Simulation summary

| crystal | symmetry | case | measured | functional | formation energy per atom [eV per atom] |
|---|---|---|---|---|---|
| WC-type molybdenum phosphide | - | - | - | r2SCAN+D4 | -0.75 |
| Na₄C₄As | R3̄m | - | - | r2SCAN | -0.19 |
| CaY2Se3 | P-3m1 | - | - | r2SCAN | -2.12 |
| zirconium disulfide | P3̄m1 | - | formation enthalpy = -577.4 kJ/mol (hexagonal, 298 K) | HSE06+D3 | -1.75 |
| Cu₂HgGeTeS₃ | Cm | - | - | r2SCAN | -0.29 |
| Na3Au2InO4 | I222 | - | - | r2SCAN | -1.13 |
| HfAs₂S₂ | R3̄m | - | - | r2SCAN+rVV10 | -1.08 |
| BeGaNS | R3m | - | - | r2SCAN | -0.92 |
| YTc₃Si | P4/nmm | - | - | r2SCAN+rVV10 | -0.42 |
| seleninyl fluoride | Pca2₁ | - | - | r2SCAN+D4 | -1.47 |
| BaCaSn6 | P4/mmm | - | - | LDA | -0.47 |
| AgNbO3 | R-3 | - | - | r2SCAN | -2.08 |
| Ge2Te3 | P-3m1 | - | - | optB86b-vdW | -0.04 |
| pyrite-type MgSe₂ | - | - | - | r2SCAN | -0.99 |
| OsIrGeAs₃ | Pm | - | - | r2SCAN+rVV10 | -0.32 |
| ordered Sn₀.₂₅Ge₀.₇₅S | R3 | - | - | r2SCANh | -0.26 |
| PtI2 | Cmce | - | PtI2 (phase not stated): formation enthalpy = -17 kJ/mol (298.15 K) | r2SCAN | -0.18 |
| polar orthorhombic zirconia | - | - | ZrO2 (α, P21/c): formation enthalpy = -1097.5 kJ/mol, or -3.7915 eV/atom (298 K) | r2SCAN | -3.73 |
| ordered Hg₀.₇₅Zn₀.₂₅S | P4̄3m | - | - | r2SCAN+rVV10 | -0.38 |
| NpWO₆ | R3̄ | - | - | r2SCAN+U | -2.57 |
| BiSc4Si2O4 | I4/mmm | - | - | r2SCAN | -2.46 |
| LiAgB₂S₄ | I4̄ | - | - | r2SCAN | -0.62 |
| Mg₂Sb₂Te₅ | P3̄m1 | - | - | r2SCAN+rVV10 | -0.51 |
| Cs3Ag | Cmcm | no spin | - | r2SCAN | 0.04 |
| vanadium monoxide | C2/m | - | VO (cubic, Fm-3m): formation enthalpy = -432 kJ/mol, or -2.24 eV/atom | r2SCAN+U | -2.10 |
| BaLaScZrO₆ | Pc | - | - | r2SCAN | -3.68 |
| GdAsO | Amm2 | - | - | r2SCAN | -2.48 |
| Na₃Li₂BaNbNiAs₄ | P1 | - | - | r2SCAN | -0.75 |
| MgIr₂Se₄ | Fd3̄m | - | - | r2SCAN | -0.64 |
| Sr₇Ag₃ | P6₃mc | - | - | r2SCAN | -0.17 |
| thulium borate | P6̄2c | - | - | PBE0 | -3.23 |
| BaCO3 | R3m | - | BaCO3 (witherite, Pnma): formation enthalpy = -1219 kJ/mol (298 K) | HSE06 | -2.35 |